Computed values

* one Ti atom on free-standing pristine graphene, at 6% biaxial tension, where it lands: r²SCAN+rVV10 net Bader charge of Ti 1.26 e, nearest-neighbor Ti–C distance 2.28 angstrom
* TiN(100) (clean surface), surface Ti atom (bonded to 5 N, and to S of the adsorbate; 0.1 Å below the adsorbate-free surface's top heavy atom) beside intact adsorbed PhSH, surface concentration Γ = 0.86 nm⁻²: r²SCAN on r²SCAN+rVV10 geometries Ti Bader charge (ground state) 1.81 e, atoms-in-molecules (AIM) charge on Ti with the core vacancy present and its charge counted 1.44 e
* TiN(001)/monoclinic HfO2(010)/TiN(001) capacitor with excess oxygen (7.5 atoms/nm²), Ti atom (bonded to 4 N at 1.90 to 2.22 Å and 2 O at 2.02 to 2.31 Å; 2.6 Å from the defect's centre; in the electrode's outer plane) at an N vacancy (in the electrode's outer plane) in a stack: DFT (r2SCAN) (remark: one small model of the interface; includes a wider rearrangement of the stack; atoms move off their sites) Ti Bader charge (ground state) 2.08 e
* clean (001)-oriented C54 TiSi2 surface, surface Ti atom (bonded to 8 Si, and to F of the adsorbate; 0.1 Å above the adsorbate-free surface's top heavy atom) beside intact adsorbed MoF6, surface concentration Γ = 0.64 nm⁻²: r²SCAN on r²SCAN+rVV10 geometries (remark: the thin slab distorts; the surface is metastable, as it has a lower form; partly dissociated, with a bond stretched by over 18%; at best metastable, as a reacted form is lower; a bond of the surface opens) Ti Bader charge (ground state) 1.41 e, atoms-in-molecules (AIM) charge on Ti with the core vacancy present and its charge counted 1.01 e
* surface-hydroxylated anatase TiO2(001) (4.7 OH_t/nm²), surface Ti atom (bonded to 5 O, and to Cl of the adsorbate; 1.6 Å below the adsorbate-free surface's top heavy atom) beside the adsorbed product of the step O-H* + TiCl4 → O-TiCl3* + HCl, surface concentration Γ = 0.78 nm⁻²: r²SCAN on r²SCAN+rVV10 geometries (remark: the real surface's full reconstruction is left out; the product may have lower forms) Ti Bader charge (ground state) 2.31 e, atoms-in-molecules (AIM) charge on Ti with the core vacancy present and its charge counted 2.09 e
* TiN(001)/monoclinic ZrO2(010)/TiN(001) capacitor with excess oxygen (5.5 atoms/nm²), added Ti atom (bonded to 6 O at 1.88 to 2.11 Å; 3.1 Å into the monoclinic ZrO2(010) from the electrode's outer plane) at Ti on Zr's site (3.0 Å into the monoclinic ZrO2(010) from the electrode's outer plane) in a stack: DFT (r2SCAN) (remark: one small model of the interface) Ti Bader charge (ground state) 2.33 e, electron gain on the core-hole atom in bands within about 1 eV of the Fermi level 1.15
* orthorhombic-phase Hf0.5Zr0.5O2 with TiN(111) top and bottom electrodes, Ti atom (bonded to 4 N at 2.07 to 2.13 Å and 1 O at 2.19 Å; bonded to the added N; in the electrode's outer plane that the polarization points away from) at N on O's site (1.4 Å outside the electrode's outer plane that the polarization points away from) in a stack: DFT (r2SCAN) (remark: one small model of the interface; the stack's own moments are left out) Ti Bader charge (ground state) 1.56 e